low-density non-crystalline InGaZnO4 (mass density 5.53 g/cm³), O atom (bonded to 3 In; 1.82 Å from the defect) at an O vacancy holding two H (charge +2; as one H on metal and a hydroxyl; the missing O was bonded to 3 In and 1 Ga; nearest metals Ga at 1.9 Å, In at 2.3 Å, In at 2.4 Å, In at 2.6 Å and In at 3.5 Å); r2SCAN meta-GGA (remark: such values missed their lab check; a learned potential made the glass; includes a lasting rearrangement of the glass; the sign means little, as η is near 1); quadrupole coupling C_Q of ¹⁷O 3.74 MHz; field-gradient asymmetry η 0.94